PBEsol run on ordered Sn0.5Si2.5Ge2C (Pm) finished: formation enthalpy = 0.24 eV per atom
LAK run on YTiO3 (Pm-3m) (remark: doubtful: it includes the strain energy of another functional's geometry) finished: formation enthalpy = -3.26 eV per atom
PET-MAD-S 1.6+D3(BJ) (machine-learned potential) run on ordered CdS0.25Se0.75 (Pm) finished: formation enthalpy = -0.77 eV per atom
PBE+D3(BJ) run on CdH2O2 (P3m1) finished: formation enthalpy = -0.89 eV per atom [experimental value: CdH2O2 (hexagonal, P-3m1): formation enthalpy = -1.16 eV/atom (298 K)]
PBEsol run on Ca2Mg4SbBi3 (P3m1) finished: formation enthalpy = -0.61 eV per atom
PBEsol run on BaCd2P2 (P-3m1) finished: formation enthalpy = -0.62 eV per atom
PBE run on In3GaP4 (I-43m) finished: formation enthalpy = 0.17 eV per atom
PBE run on Pb2AlTaO6 (Fm-3m) finished: formation enthalpy = -2.19 eV per atom
PBEsol run on CrNbS4 (Cmmm) finished: formation enthalpy = -0.74 eV per atom
PBEsol run on CuS (P42/mmc) finished: formation enthalpy = -0.15 eV per atom [experimental value: CuS (covellite, P63/mmc): formation enthalpy = -53.1 kJ/mol (298.15 K)]
PBE run on GePtRuSi (P4mm) finished: formation enthalpy = -0.29 eV per atom
PBEsol run on AgCl6Cs2In (P4/mmm) finished: formation enthalpy = -1.39 eV per atom
PET-MAD-S 1.6 (machine-learned potential) run on In2Al2PBi3 (Pmm2) finished: formation enthalpy = -0.11 eV per atom
PBEsol run on Cd4MgSe5 (I-4m2) finished: formation enthalpy = -0.69 eV per atom
PBE+U run on Cd3Mn2O7 (I4/mmm) finished: formation enthalpy = -1.42 eV per atom
r2SCAN run on Cd5MgS3Se3 (P3m1) (remark: doubtful: it includes the strain energy of another functional's geometry) finished: formation enthalpy = -0.90 eV per atom
PBE run on Ta2O5 (Pbam) finished: formation enthalpy = -2.78 eV per atom [experimental value: Ta2O5 (phase not stated): formation enthalpy = -488.8 kcal/mol (298 K, combustion calorimetry)]
SevenNet-l3i5 (machine-learned potential) run on Pt4GeSi3 (R3m) finished: formation enthalpy = -0.49 eV per atom
PBEsol+D3(BJ)-ATM run on AlO3Y (R-3c) finished: formation enthalpy = -3.48 eV per atom [experimental value: AlO3Y (perovskite, Pnma): formation enthalpy = -1813.4 kJ/mol (298 K)]
PET-OMAD-S (machine-learned potential) run on ordered In0.75Ga0.25Se (I422) finished: formation enthalpy = -0.38 eV per atom
rev-vdW-DF2 run on ordered PbS0.25Se0.5Te0.25 (Pm) finished: formation enthalpy = -0.51 eV per atom
vdW-DF-cx run on CoNi6PtSi8 (Pm) (remark: doubtful: it includes the strain energy of another functional's geometry) finished: formation enthalpy = -0.55 eV per atom
PBEsol run on Ir2WTiO8 (Pm) (remark: doubtful: it includes the strain energy of another functional's geometry) finished: formation enthalpy = -1.69 eV per atom
PBEsol run on AsHMg2 (P4/mmm) finished: formation enthalpy = -0.40 eV per atom
SCAN run on ordered PbHf0.5Ti0.5O3 (P4/mmm) (remark: doubtful: it includes the strain energy of another functional's geometry) finished: formation enthalpy = -2.65 eV per atom
SevenNet-l3i5 (machine-learned potential) run on CdCl6Cs2Pb (P4/mmm) finished: formation enthalpy = -1.53 eV per atom
r2SCAN run on N8SiZr5 (I-4) (remark: doubtful: it includes the strain energy of another functional's geometry) finished: formation enthalpy = -1.56 eV per atom
PBE run on Be12Cr (I4/mmm) (remark: doubtful: it includes the strain energy of another functional's geometry) finished: formation enthalpy = -0.06 eV per atom
rev-vdW-DF2 run on ordered HfS0.5Se0.5Te (P3m1) finished: formation enthalpy = -0.98 eV per atom
MACE-MPA-0 (machine-learned potential) run on ordered Sn0.5Ge0.5Se2 (Cmmm) (remark: doubtful: it relaxed to a cell whose proportions differ from the given one's by over 8%) finished: formation enthalpy = -0.04 eV per atom
PBEsol run on Al2HfN7Ti4 (R3m) (remark: doubtful: it includes the strain energy of another functional's geometry) finished: formation enthalpy = -1.73 eV per atom
LDA run on CdPbSe2 (P3m1) finished: formation enthalpy = -0.36 eV per atom